First-principles data

Q: What does PBE give for ZnSnO3 (C2/m)?
A: The B0 is 118 GPa.

Task: estimate the r²SCAN result for ordered SnTe0.25S0.75 (Pm-3m).
Answer: B0 56 GPa

Q: What does r²SCAN give for TlGaTe2 (I4/mcm)?
A: The B0 is 25 GPa.

Q: What does EAM (force field) give for NiCuAl3 (P3m1)?
A: The B0 is 88 GPa.

Task: estimate the PBEsol result for BVS4 (I-4).
Answer: B0 24 GPa

Task: estimate the PET-OMat-S (machine-learned potential) result for CrFeTe2 (P3m1).
Answer: B0 50 GPa

Q: What does SevenNet-0 (machine-learned potential) give for Ni2GeSi (Pmn21)?
A: The B0 is 148 GPa.

Task: estimate the SevenNet-l3i5 (machine-learned potential) result for PdNiSi2 (Pmn21).
Answer: B0 158 GPa

Task: estimate the PET-OMat-S (machine-learned potential) result for BiSb3Se2Te4 (Cm).
Answer: B0 13 GPa

Task: estimate the r²SCAN result for rock-salt YBi.
Answer: B0 59 GPa

Task: estimate the rigid-ion Morse (force field) result for ordered Mg0.5Zn0.5SnO3 (R3).
Answer: B0 149 GPa

Q: What does PBE give for RhSb2Se8 (P-1)?
A: The B0 is 40 GPa.

Q: What does SevenNet-0 (machine-learned potential) give for TiSiC2 (P63mc)?
A: The B0 is 192 GPa.

Q: What does MACE-MPA-0 (machine-learned potential) give for PbRuO4 (P-421m)?
A: The B0 is 119 GPa.

Q: What does PET-OMat-S (machine-learned potential) give for Ga2Al4PAs5 (P3m1)?
A: The B0 is 67 GPa.

Task: estimate the SevenNet-l3i5 (machine-learned potential) result for Ti3MoN2 (Imm2).
Answer: B0 203 GPa

Task: estimate the PBE+D3(BJ) result for Mg4I7Br (P3m1).
Answer: B0 18 GPa

Task: estimate the SevenNet-l3i5+D3(BJ) (machine-learned potential) result for ScGa3Al2N6 (Cm).
Answer: B0 176 GPa

Q: What does r²SCAN give for ordered Si0.5Sn0.25Ge0.25 (P4/mmm)?
A: The B0 is 79 GPa.

Q: What does PET-MAD-S 1.6+D3(BJ) (machine-learned potential) give for ordered ZrBr2.5Cl1.5 (P1)?
A: The B0 is 12 GPa.

Q: What does PET-OMat-S (machine-learned potential) give for ordered Si3.5Ge1.5C2 (R3m)?
A: The B0 is 112 GPa.

Task: estimate the PET-OMAD-S (machine-learned potential) result for Hf2TaC3 (Immm).
Answer: B0 257 GPa

Q: What does PBE give for ordered Hg0.5Zn0.5Te (P-4m2)?
A: The B0 is 51 GPa.

Q: What does PET-OMat-S (machine-learned potential) give for ordered Cd0.25Mg0.75S0.5Se0.5 (Cmm2)?
A: The B0 is 49 GPa.

Q: What does MACE-MPA-0 (machine-learned potential) give for InAl4GaN6 (Cm)?
A: The B0 is 174 GPa.

Task: estimate the PET-MAD-S 1.6 (machine-learned potential) result for TiNbSi4 (Amm2).
Answer: B0 140 GPa

Task: estimate the PET-OMAD-S (machine-learned potential) result for In5P3Sb2 (Imm2).
Answer: B0 53 GPa

Task: estimate the MACE-MPA-0+D3(BJ) (machine-learned potential) result for SnSiC2 (P-4m2).
Answer: B0 155 GPa

Q: What does EAM (force field) give for FeCoPtNi (Pmmm)?
A: The B0 is 185 GPa.

Q: What does SevenNet-0 (machine-learned potential) give for ordered W0.5Mo0.5Si2 (C2/m)?
A: The B0 is 213 GPa.

Q: What does PBEsol give for Mg3Sn (Cmmm)?
A: The B0 is 46 GPa.

Q: What does PET-MAD-S 1.6 (machine-learned potential) give for Nb5MoN6 (P-6m2)?
A: The B0 is 246 GPa.